First-principles data

- CuAgRb2Te2 (space group P-6m2, No. 187): SevenNet-0 (machine-learned potential) elastic constant C44 7.33 GPa, Poisson's ratio (Hill) 0.288, longitudinal wave velocity of the polycrystalline aggregate 2.760 km s⁻¹, transverse sound velocity v_t of the polycrystalline aggregate 1.506 km s⁻¹, Debye temperature from elastic constants 154.5 K
- SrAu3Ni2 (space group P6/mmm): SevenNet-0 (machine-learned potential) elastic constant C44 32.26 GPa, Poisson's ratio (Hill) 0.357, longitudinal wave velocity of the polycrystalline aggregate 3.932 km s⁻¹, transverse sound velocity v_t of the polycrystalline aggregate 1.854 km s⁻¹, Debye temperature from elastic constants 233.6 K
- Pt2Au7 (space group P-31m, No. 162): EAM (force field) elastic constant C44 23.03 GPa, Poisson's ratio (Hill) 0.421, longitudinal wave velocity of the polycrystalline aggregate 3.223 km s⁻¹, transverse sound velocity v_t of the polycrystalline aggregate 1.192 km s⁻¹, Debye temperature from elastic constants 158.2 K
- Sn3Ag2Ba (space group P6/mmm, No. 191): SevenNet-l3i5 (machine-learned potential) elastic constant C44 5.44 GPa, Poisson's ratio (Hill) 0.423, longitudinal wave velocity of the polycrystalline aggregate 2.901 km s⁻¹, transverse sound velocity v_t of the polycrystalline aggregate 1.062 km s⁻¹, Debye temperature from elastic constants 118.2 K
- BiSnCu2 (space group P-3m1, No. 164), P-3m1 order with 25% unlike pairs: PET-OMat-S (machine-learned potential) elastic constant C44 29.21 GPa, highest Γ-point phonon frequency of the simulation cell 220.1 cm-1, E_rel (reference: P-3m1 ordering, 50% unlike pairs) -1.008 meV per atom, Poisson's ratio (Hill) 0.347, longitudinal wave velocity of the polycrystalline aggregate 3.268 km s⁻¹, transverse sound velocity v_t of the polycrystalline aggregate 1.581 km s⁻¹
- GaBAs2 (space group R3m): DFT (PBEsol) elastic constant C44 54.04 GPa, Poisson's ratio (Hill) 0.226, Vickers hardness (empirical model) 9.341 GPa, longitudinal wave velocity of the polycrystalline aggregate 5.733 km s⁻¹, transverse sound velocity v_t of the polycrystalline aggregate 3.409 km s⁻¹, Debye temperature from elastic constants 429.1 K
- Sn5STe4 (space group R-3m): MACE-MPA-0 (machine-learned potential) elastic constant C44 32.18 GPa, Poisson's ratio (Hill) 0.285, longitudinal wave velocity of the polycrystalline aggregate 3.333 km s⁻¹, transverse sound velocity v_t of the polycrystalline aggregate 1.827 km s⁻¹, Debye temperature from elastic constants 193.0 K
- CuSr2LiO4 (space group P4/mmm, No. 123), on the lattice of LiSr2AgO4: vdW-DF2 elastic constant C44 31.41 GPa, Poisson's ratio (Hill) 0.337, longitudinal wave velocity of the polycrystalline aggregate 4.833 km s⁻¹, transverse sound velocity v_t of the polycrystalline aggregate 2.397 km s⁻¹, Debye temperature from elastic constants 325.1 K
- AgNbHf (space group I4mm, No. 107): MACE-MPA-0 (machine-learned potential) elastic constant C44 53.84 GPa, Poisson's ratio (Hill) 0.404, longitudinal wave velocity of the polycrystalline aggregate 3.776 km s⁻¹, transverse sound velocity v_t of the polycrystalline aggregate 1.514 km s⁻¹, Debye temperature from elastic constants 190.1 K
- Ni3Pd2Co2 (space group R3m, No. 160): EAM (force field) elastic constant C44 54.27 GPa, Poisson's ratio (Hill) 0.336, longitudinal wave velocity of the polycrystalline aggregate 4.975 km s⁻¹, transverse sound velocity v_t of the polycrystalline aggregate 2.474 km s⁻¹, Debye temperature from elastic constants 358.1 K
- GeSi8C3 (space group P3m1, No. 156): PET-OMAD-S (machine-learned potential) elastic constant C44 63.00 GPa, Poisson's ratio (Hill) 0.284, Vickers hardness (empirical model) 8.565 GPa, longitudinal wave velocity of the polycrystalline aggregate 7.755 km s⁻¹, transverse sound velocity v_t of the polycrystalline aggregate 4.257 km s⁻¹, Debye temperature from elastic constants 576.3 K
- HgCaKSb (space group P-43m, No. 215): r2SCAN meta-GGA elastic constant C44 17.56 GPa, Poisson's ratio (Hill) 0.217, longitudinal wave velocity of the polycrystalline aggregate 3.119 km s⁻¹, transverse sound velocity v_t of the polycrystalline aggregate 1.876 km s⁻¹, Debye temperature from elastic constants 195.8 K
- TiNi2Pt (space group P4/mmm): SevenNet-0 (machine-learned potential) elastic constant C44 54.81 GPa, Poisson's ratio (Hill) 0.362, longitudinal wave velocity of the polycrystalline aggregate 4.688 km s⁻¹, transverse sound velocity v_t of the polycrystalline aggregate 2.179 km s⁻¹, Debye temperature from elastic constants 310.1 K
- PdMn2Zr3 (space group P4/mmm, No. 123): MACE-MPA-0 (machine-learned potential) elastic constant C44 40.05 GPa, Poisson's ratio (Hill) 0.339, longitudinal wave velocity of the polycrystalline aggregate 4.717 km s⁻¹, transverse sound velocity v_t of the polycrystalline aggregate 2.330 km s⁻¹, Debye temperature from elastic constants 301.6 K
- BiSc2LiO6 (space group R3, No. 146), R3 order with 12% unlike pairs: DFT (PBEsol) elastic constant C44 43.28 GPa, highest Γ-point phonon frequency of the simulation cell 694.3 cm-1, E_rel (reference: R3 ordering, 100% unlike pairs) 55.64 meV per atom, Poisson's ratio (Hill) 0.276, longitudinal wave velocity of the polycrystalline aggregate 5.429 km s⁻¹, transverse sound velocity v_t of the polycrystalline aggregate 3.020 km s⁻¹
- GaAl3N2P2 (space group P3m1): MACE-MPA-0 (machine-learned potential) elastic constant C44 39.38 GPa, Poisson's ratio (Hill) 0.309, Vickers hardness (empirical model) 6.533 GPa, longitudinal wave velocity of the polycrystalline aggregate 6.982 km s⁻¹, transverse sound velocity v_t of the polycrystalline aggregate 3.671 km s⁻¹, Debye temperature from elastic constants 489.6 K